First-principles data

Within DFT (r2SCAN), Zr₅Sb₃S (P3̄1m, no. 162) is found to have an a-axis lattice constant of 8.459 Å and a unit-cell edge length c of 6.091 Å. Sb substituting for Sn in PbCdSn2Te4 (P-1) (1 in 8) was studied in DFT (r2SCAN) (remark: doubtful: the cells may differ in a second way, such as a distortion that only some of them made, so their differences needn't come from the stated change), where its a-axis lattice constant equals 4.475 Å, its unit cell dimension b equals 7.834 Å, its unit-cell edge length c equals 7.853 Å, its average nearest-neighbor distance at the 6-coordinate dopant site equals 3.167 Å and its change in cell volume per atom equals 1.443 %. Within DFT (r2SCAN), substitutional Cu on the Au site in InAu₂ (I4/mmm, no. 139) (substituted fraction x = 1/18) is found to have an a-axis lattice constant of 3.710 Å, a unit-cell edge length c of 8.397 Å, an average nearest-neighbor distance at the 10-coordinate dopant site of 2.870 Å and a change in cell volume per atom of -0.928 %. Substitutional Mg on the vanadium site in AlVZnO₄ (Imma, no. 74) (substituted fraction x = 1/4) was studied in DFT (r2SCAN), where its a-axis lattice constant equals 5.756 Å, its unit cell dimension b equals 5.813 Å, its unit-cell edge length c equals 8.322 Å, its average nearest-neighbor distance at the 6-coordinate dopant site equals 2.047 Å and its change in cell volume per atom equals -0.896 %. Within DFT (r2SCAN), substitutional Co on the Ni site (site 2 of 2) in In₈CuAgNi₂ (P422, no. 89) (substituted fraction x = 1/4) is found to have an a-axis lattice constant of 6.631 Å, a unit-cell edge length c of 5.350 Å, an average nearest-neighbor distance at the 10-coordinate dopant site of 2.703 Å and a change in cell volume per atom of -0.101 %. Within DFT (PBEsol), substitutional Ta on the vanadium site in AuFe₄V (F4̄3m, no. 216) (substituted fraction x = 1/4) (remark: doubtful) is found to have an a-axis lattice constant of 6.641 Å, an average nearest-neighbor distance at the 16-coordinate dopant site of 2.798 Å and a change in cell volume per atom of 0.904 %. Within DFT (r2SCAN), substitutional As on the S site (site 3 of 5) in Sn₂Pb₂MgS₅ (R3m, no. 160) (substituted fraction x = 1/15) is found to have an a-axis lattice constant of 4.039 Å, a unit-cell edge length c of 51.28 Å, an average nearest-neighbor distance at the 6-coordinate dopant site of 2.829 Å and a change in cell volume per atom of 0.388 %. Within r2SCAN+D3(BJ), substitutional Br on the S site (next to 1 Pd and 2 Sn) in SnPdS₄ (C2/m, no. 12) (substituted fraction x = 1/36) is found to have an a-axis lattice constant of 11.37 Å, a unit cell dimension b of 3.607 Å, a unit-cell edge length c of 6.195 Å, an average nearest-neighbor distance at the 3-coordinate dopant site of 2.791 Å and a change in cell volume per atom of 1.534 %. Substitutional P on the C site (site 1 of 2) in GaNb₄C₃ (P6₃/mmc, no. 194) (x_P = 4.17%) was studied in DFT (r2SCAN), where its a-axis lattice constant equals 3.171 Å, its unit-cell edge length c equals 23.98 Å, its average nearest-neighbor distance at the 6-coordinate dopant site equals 2.413 Å and its change in cell volume per atom equals 1.328 %. Substitutional Mg on the Li site in HgLiCsSe₂ (I4̄m2, no. 119) (substituted fraction x = 1/5) was studied in DFT (r2SCAN), where its a-axis lattice constant equals 4.481 Å, its unit-cell edge length c equals 14.85 Å, its average nearest-neighbor distance at the 4-coordinate dopant site equals 2.624 Å and its change in cell volume per atom equals 3.430 %. TaZr₂Si₂ (P4/mbm, no. 127) was studied in DFT (r2SCAN), where its a-axis lattice constant equals 6.859 Å, its unit-cell edge length c equals 3.745 Å, its crystallographic density D_x equals 7.909 g/cm^3, its mean distance to the closest neighbouring atom equals 2.592 Å and its minimum distance between any two atoms equals 2.432 Å. Within DFT (r2SCAN), substitutional Cd on the Al site in beta1-AlCu₃ (Fm3̄m, no. 225) (x_Cd = 12.5%) is found to have an a-axis lattice constant of 5.812 Å, an average nearest-neighbor distance at the 8-coordinate dopant site of 2.595 Å and a change in cell volume per atom of 1.580 %. Substitutional Fe on the Cd site in wurtzite cadmium selenide (P6₃mc, no. 186) (substituted fraction x = 1/18) was studied in DFT (r2SCAN), where its a-axis lattice constant equals 4.321 Å, its unit-cell edge length c equals 7.054 Å, its average nearest-neighbor distance at the 4-coordinate dopant site equals 2.477 Å and its change in cell volume per atom equals -1.191 %. Within DFT (r2SCAN), Ag substituting for Cd in MgCdZn2S4 (P3m1) (1 in 4) is found to have an a-axis lattice constant of 3.910 Å, a unit-cell edge length c of 13.01 Å, an average nearest-neighbor distance at the 4-coordinate dopant site of 2.475 Å and a change in cell volume per atom of -0.884 %. Within DFT (r2SCAN), Cu₂Pd₄AlMg₉ (Cm, no. 8) (middle impurity pair) is found to have an a-axis lattice constant of 11.18 Å, a unit cell dimension b of 8.771 Å, a unit-cell edge length c of 10.84 Å and a shortest Al···Al pair distance d_min of 4.167 Å. Within DFT (PBEsol), PuSbTe (P4/nmm, no. 129) is found to have an a-axis lattice constant of 4.265 Å, a unit-cell edge length c of 8.797 Å, a crystallographic density D_x of 10.24 g/cm^3, a mean distance to the closest neighbouring atom of 3.072 Å and a minimum distance between any two atoms of 3.016 Å.